First-principles data

Q: What does the Wannier-Mott model (on r2SCAN's masses and permittivity) give for CuCd2GaTe4 in No. 121?
A: The radius of the exciton by the Wannier-Mott model is 87.5 Å and the binding energy of the exciton by the Wannier-Mott model is 0.009 eV.

Q: What does r2SCAN, of the electrons alone, at long wavelengths give for Cs2W2O7 in Cmce?
A: The refractive index is 1.718 and the birefringence is 0.131.

Q: What does r2SCAN+rVV10 give for CsCuS in Cmcm?
A: The density is 3.88 g/cm³ and the cohesive energy is 3.55 eV/atom.

Q: What does r2SCAN meta-GGA give for Cs3GaWO6 in No. 1?
A: The electronic permittivity is 2.56, the lowest optical vibration at Γ is 17 cm⁻¹ and the highest vibration at Γ, with the longitudinal shift is 931 cm⁻¹.

Q: What does r2SCAN meta-GGA give for Zr2VO5(PO4) in No. 39?
A: The formation energy is -3.1 eV/atom.

Task: estimate the r2SCAN meta-GGA result for Sc2Ge2O7 in Fd-3m (remark: without LO-TO splitting).
Answer: highest zone-center phonon frequency 841 cm-1

Q: What does HSE06 hybrid DFT give for RaTeI in No. 62?
A: The theoretical band gap is 1.3 eV.

Task: estimate the DD-r2SCANH with spin-orbit coupling result for KNaNb2O6 in No. 146.
Answer: theoretical band gap 4.4 eV

Task: estimate the r2SCAN meta-GGA result for NaYGeS4 in No. 4.
Answer: mean electron effective mass 1.62 m_e

Q: What does phonons alone in PBEsol, at 300 K give for Re2O5 in Cmmm?
A: The mean free path of electrons at 300 K is 19.6 nm.

Task: estimate the phonons alone in r2SCAN, at 300 K result for MgPt5Si in No. 123.
Answer: mean free path of electrons at 300 K in r2SCAN 8.9 nm

Q: What does r2SCAN+rVV10 give for MgMn2As2 in No. 164?
A: The net magnetic moment is 0.0 μB/atom.

Q: What does r2SCAN meta-GGA give for NaSrU2N5 in No. 123?
A: The volume is 15 Å³/atom.

Task: estimate the r2SCAN meta-GGA result for LaAlO3 in No. 140.
Answer: static dielectric constant 27
In the lab, LaAlO3 (phase not stated) shows a static permittivity of 25.1.

Task: estimate the r2SCAN+rVV10 result for Pb3IF5 in No. 129.
Answer: net magnetic moment 0.0 μB/atom

Q: What does PBE, averaged at 300 K give for HfSeI2 in No. 12?
A: The mean hole mass is 1.05 mₑ.

Task: estimate the r2SCAN+rVV10 with independent particles and r2SCAN+rVV10's gap, at long wavelengths result for CsAuSe in No. 63 (gap: own, wavelength: 589, thickness: 500).
Answer: long-wave refractive index by independent particles 2.28 and long-wave birefringence by independent particles 0.412

Task: estimate the r2SCAN meta-GGA result for Na2CuSbS4 in No. 121.
Answer: static dielectric constant 17

Task: estimate the r2SCAN+rVV10 result for PdTe5Se3 in No. 156.
Answer: density 6.67 g/cm³, energy above competing phases 30 meV/atom, cohesive energy 2.88 eV/atom and states at Fermi level 0.04 per eV per atom

Task: estimate the r2SCAN, of the electrons alone, at long wavelengths result for ordered Zr0.5Ti0.5O2 in No. 30.
Answer: refractive index 2.333 and birefringence 0.186
In experiments on Zr0.5Ti0.5O2 (Pbcn), the refractive index is 2.2 (film, at 500 nm).

Task: estimate the HSE06 hybrid DFT result for KTl2AlF6 in No. 225.
Answer: theoretical band gap 5.9 eV

Task: estimate the DFT-LDA result for LaBeGa in No. 187.
Answer: net magnetic moment 0.0 μB/atom

Q: What does HSE06 hybrid DFT give for Rb2HfSe3 in R-3?
A: The theoretical least direct gap is 2.88 eV.

Task: estimate the DFT (PBEsol) result for LaY2Co2 in No. 166 (remark: the magnetic order is undecided).
Answer: largest atomic moment 0.43 μB, magnetisation 0.06 T, size of the spin polarisation at Fermi level 39 % and lead of parallel spins over the best other order 0.0 meV per magnetic atom